| crystal | space group | case | method | remark | result | expt. |
|---|---|---|---|---|---|---|
| TiMo2N3 | P-6m2 | - | DFT-LDA | - | density of states N(E) averaged over approximately E_F ± 0.4 eV 0.464 states/eV per atom | - |
| Ga₄Al₂N₃As₃ | P3m1, #156 | - | rev-vdW-DF2 | - | density of states N(E) averaged over approximately E_F ± 0.4 eV 0.081 states/eV per atom | - |
| In₂PI | P3m1, #156 | pressure: 1.5 GPa | r²SCAN+D3(BJ) | - | density of states N(E) averaged over approximately E_F ± 0.4 eV 0.181 states/eV per atom | - |
| CoPt₄Al₇ | P2/m, #10 | pressure: 4 GPa | DFT (r2SCAN) | - | density of states N(E) averaged over approximately E_F ± 0.4 eV 0.365 states/eV per atom | - |
| HfMoZrTiO8 | P2 | - | DFT (PBEsol) | - | density of states N(E) averaged over approximately E_F ± 0.4 eV 0.321 states/eV per atom; near-E_F spin polarization 79.82 %; maximum local spin moment 1.421 μ_B | - |
| MnSe2 | Pnma | on the lattice of MnS2 | DFT (PBEsol) | - | density of states N(E) averaged over approximately E_F ± 0.4 eV 0.665 states/eV per atom; maximum local spin moment 1.619 μ_B | unstrained MnSe2 (pyrite, Pa-3): ordered moment 5 μB (for Mn) |
| Mn₂AlO₄ | Imma, #74 | - | DFT (PBE) | - | density of states N(E) averaged over approximately E_F ± 0.4 eV 0.360 states/eV per atom; maximum local spin moment 3.571 μ_B | - |
| TaWN₂ | Pmm2, #25 | +0.75% equibiaxial strain in (001) | DFT (r2SCAN) | - | density of states N(E) averaged over approximately E_F ± 0.4 eV 0.387 states/eV per atom; strain energy per atom 3.024 meV per atom; average of the two in-plane principal stresses (tension taken as positive) 6.166 GPa | - |
| Pt8Ge3Si | Pmm2 | - | DFT (PBEsol) | - | density of states N(E) averaged over approximately E_F ± 0.4 eV 0.437 states/eV per atom | - |
| γ′-Fe₄C | - | FM state | DFT (PBE) | - | density of states N(E) averaged over approximately E_F ± 0.4 eV 0.980 states/eV per atom; near-E_F spin polarization -51.16 %; maximum local spin moment 3.038 μ_B | - |
| Mo₃ReS₆Se₂ | P3m1, #156 | - | r²SCAN+rVV10 | - | density of states N(E) averaged over approximately E_F ± 0.4 eV 0.242 states/eV per atom | - |
| HfWS2Se2 | P3m1 | at 0.5 GPa | vdW-DF-cx | - | density of states N(E) averaged over approximately E_F ± 0.4 eV 0.184 states/eV per atom | - |
| Ga₆N₅P | P3m1, #156 | - | AM05 | - | density of states N(E) averaged over approximately E_F ± 0.4 eV 0.047 states/eV per atom | - |
| Si3C2Ge | P3m1 | at 6 GPa | DFT-LDA | doubtful: the average over energy may be far from the value at the Fermi level itself, and can even change the other way | density of states N(E) averaged over approximately E_F ± 0.4 eV 0.215 states/eV per atom | - |
| ordered Ge₀.₅SiSn₀.₅C | P3m1, #156 | +2.25% biaxial (0001) strain at constant perpendicular cell length | optB88-vdW | - | density of states N(E) averaged over approximately E_F ± 0.4 eV 0.090 states/eV per atom | - |
| NbNi₉In₂ | P4/mmm, #123 | cell parameters taken from NbNi₉Al₂ | WC | doubtful | density of states N(E) averaged over approximately E_F ± 0.4 eV 0.497 states/eV per atom | - |
| WV₂ReS₈ | P-6m2, #187 | - | vdW-DF-C09 | - | density of states N(E) averaged over approximately E_F ± 0.4 eV 0.564 states/eV per atom; near-E_F spin polarization -4.27 %; maximum local spin moment 0.271 μ_B | - |
| RuWO₅ | P4/nmm, #129 | - | DFT (r2SCAN) | - | density of states N(E) averaged over approximately E_F ± 0.4 eV 0.317 states/eV per atom; near-E_F spin polarization -10.86 %; maximum local spin moment 0.045 μ_B | - |
| Sn₄C₉Si₃ | P3m1, #156 | +2.4% biaxial (0001) strain at constant perpendicular cell length | BLYP | - | density of states N(E) averaged over approximately E_F ± 0.4 eV 0.155 states/eV per atom | - |
| Ti2WMoAl12 | I4/mmm | at 3 GPa | DFT (PBEsol) | - | density of states N(E) averaged over approximately E_F ± 0.4 eV 0.337 states/eV per atom | - |
| Au5Pd3Sn8 | P-3m1 | - | DFT (r2SCAN) | - | density of states N(E) averaged over approximately E_F ± 0.4 eV 0.356 states/eV per atom | - |
| Co₂NiSi₆ | Cmcm, #63 | - | PBE+D2 | - | density of states N(E) averaged over approximately E_F ± 0.4 eV 0.272 states/eV per atom | - |
| Zr₅Ge₃ | P6₃/mcm, #193 | - | DFT (PBEsol) | - | density of states N(E) averaged over approximately E_F ± 0.4 eV 0.506 states/eV per atom | - |
| TiTaW₂ | P-3m1, #164 | - | DFT (PBE) | - | density of states N(E) averaged over approximately E_F ± 0.4 eV 0.995 states/eV per atom | - |
| TaW₂MoSe₈ | P3m1, #156 | - | GFN1-xTB (tight binding) | - | density of states N(E) averaged over approximately E_F ± 0.4 eV 0.292 states/eV per atom | - |
| rhombohedral Sb | - | - | DFT (r2SCAN) | doubtful | density of states N(E) averaged over approximately E_F ± 0.4 eV 0.127 states/eV per atom | - |
| WHfV₂O₈ | Cmmm, #65 | - | DFT-LDA | - | density of states N(E) averaged over approximately E_F ± 0.4 eV 0.558 states/eV per atom; near-E_F spin polarization 48.79 %; maximum local spin moment 1.340 μ_B | - |
| Fe₃Ni₃O₈ | Imm2, #44 | uniaxial [001] strain of -0.8% | DFT-LDA | doubtful | density of states N(E) averaged over approximately E_F ± 0.4 eV 0.675 states/eV per atom; near-E_F spin polarization -67.59 %; maximum local spin moment 3.254 μ_B | - |
| Li7Sn2 | Cmmm | +1.5% uniaxial strain along [010], other dimensions held | DFT (PBEsol) | - | density of states N(E) averaged over approximately E_F ± 0.4 eV 0.169 states/eV per atom; strain energy per atom 0.565 meV per atom; tension-positive uniaxial stress 1.012 GPa | - |
| ordered Ta₀.₁₂₅Nb₀.₈₇₅N | Fmm2, #42 | uniaxial [001] strain of -3% | revPBE | doubtful: the average over energy may be far from the value at the Fermi level itself, and can even change the other way | density of states N(E) averaged over approximately E_F ± 0.4 eV 0.107 states/eV per atom | - |
| ScNb₂VB₄ | Pm, #6 | - | r²SCAN+rVV10 | - | density of states N(E) averaged over approximately E_F ± 0.4 eV 0.419 states/eV per atom | - |
| NbSi₆C₇ | R3m, #160 | -1% equibiaxial strain in (0001) | GFN1-xTB (tight binding) | - | density of states N(E) averaged over approximately E_F ± 0.4 eV 0.231 states/eV per atom | - |